When crystalline Pd on amorphous HfO2 is calculated with r2SCAN (remark: a learned potential made the glass; this method failed its lab check), the effective work function is 5.074 eV. When crystalline Ti3Al/a-ZrO2, with 2 O/nm² at the interface is calculated with r2SCAN (remark: a learned potential made the glass; this method failed its lab check), the effective work function is 3.645 eV. When SrW/a-Al2O3 is calculated with r2SCAN (remark: a learned potential made the glass; this method failed a lab check: effective work function on HfO₂), the effective work function is 3.250 eV. When BiRe/a-HfSiO4 is calculated with r2SCAN (remark: a learned potential made the glass; this method failed a lab check: effective work function on HfO₂), the effective work function is 4.305 eV. When crystalline Nb3TiN4/a-HfSiO4, with 7 O/nm² at the interface is calculated with r2SCAN (remark: a learned potential made the glass; this method failed its lab check), the effective work function is 5.898 eV. When largely disordered AlSc on amorphous Al2O3 with 4.5 O/nm² between them is calculated with r2SCAN (remark: a learned potential made the glass; this method failed its lab check), the effective work function is 3.302 eV. When HfSn/a-SiO2 is calculated with r2SCAN (remark: a learned potential made the glass), the effective work function is 4.362 eV, the Φ_m of the separated electrode is 4.233 eV and the unrelaxed W_sep is 0.627 J/m². When La3Hf on amorphous HfO2 is calculated with r2SCAN (remark: a learned potential made the glass; this method failed a lab check: effective work function on HfO₂), the effective work function is 3.326 eV.